Relaxed structures from a DFT study of the gas-phase abstraction Mo(PhEt)2 + CH3 → Mo(cyclo[C(CH2CH2)CHCHCHCHCH])(PhEt) + CH4; PhEt: ethylbenzene

They can include metastable forms and fragments. Learned potentials proposed many of the starting structures.

The reactants' complex (17 C, 23 H and 1 Mo atoms, doublet), relaxed in ωB97X-D3(BJ):
41
pbc="F F F"
Mo 0.351 0.418 -0.455
C -4.212 -0.735 0.191
H -4.859 -1.095 1.006
H -4.264 -1.463 -0.634
H -4.627 0.216 -0.18
C -2.767 -0.551 0.666
H -2.735 0.164 1.504
H -2.374 -1.504 1.054
C -1.862 -0.058 -0.437
C -1.697 1.338 -0.672
H -2.182 2.055 -0.003
C -0.888 1.807 -1.742
H -0.755 2.879 -1.897
C -0.234 0.877 -2.596
H 0.401 1.233 -3.409
C -0.4 -0.518 -2.379
H 0.108 -1.234 -3.028
C -1.209 -0.979 -1.307
H -1.32 -2.052 -1.131
C 0.847 -0.684 4.14
H 1.291 0.278 4.442
H 1.672 -1.4 4
H 0.218 -1.045 4.969
C 0.034 -0.529 2.85
H -0.799 0.174 3.012
H -0.421 -1.494 2.574
C 0.877 -0.036 1.7
C 1.05 1.36 1.472
H 0.514 2.076 2.1
C 1.886 1.83 0.423
H 1.992 2.902 0.247
C 2.566 0.901 -0.411
H 3.199 1.257 -1.226
C 2.409 -0.494 -0.189
H 2.921 -1.211 -0.835
C 1.571 -0.956 0.861
H 1.438 -2.03 1.018
C 3.064 -0.424 -3.923
H 2.4 -0.228 -3.077
H 3.281 -1.451 -4.225
H 3.515 0.405 -4.472
